First-principles data

With r²SCAN, we obtain for the (001) surface of HfTiN (C2/m) (4.8 Å film) (remark: doubtful: the average over energy may be far from the value at the Fermi level itself, and can even change the other way) an electronic DOS in a window of about ±0.2 eV centered on the Fermi energy of 0.690 states/eV per atom. With PBEsol, we obtain for Pt$_{3}$Si (No. 12) an electronic DOS in a window of about ±0.4 eV centered on the Fermi energy of 0.328 states/eV per atom. With rev-vdW-DF2, we obtain for MnSnS$_{3}$ (No. 11) a mean nearest-neighbour (NN) distance of manganese for a coordination number of 4 of 2.392 Å. Calculations on a (1 0 1)-oriented surface of Hf$_{4}$TiZn$_{5}$ (No. 123) (9.5 Å thick film) with HISS yield a computed E$_{g}$ of 0.00 eV. With HSE06, we obtain for a (1 0 0)-oriented surface of BaInSb (No. 62) (8.2 Å thick film) (remark: doubtful: it includes the strain energy of another functional's geometry) a surface energy γ of 0.67 J/m². Calculations on Hf3Zr13W2P18 (C2) (close pair) with PBEsol (remark: doubtful) yield an E$_{int}$ of the pair (< 0 for attraction) of -0.115 eV. Calculations on a (11$\bar{2}$0)-oriented surface of TaCrAlC (No. 187) (7.4 Å thick film) with r2SCAN+rVV10 yield a total magnetic moment per atom of 0.55 Bohr magnetons per atom. Calculations on MnIr$_{4}$ (No. 87) with r²SCAN (remark: not the ground state) yield a c$_{13}$ of 203.7 GPa, a c$_{33}$ of 471.1 GPa, a c$_{44}$ of 223.1 GPa, a maximum site-projected spin moment of 3.630 μ_B, a Poisson's ratio (Voigt–Reuss–Hill average) of 0.245 and a longitudinal wave velocity of the polycrystalline aggregate of 5.267 km s⁻¹.